With PET-OMat-S (machine-learned potential), we obtain for Ag4Al3InTe8 (C2) a cell volume per atom of 32.3 Å3/atom.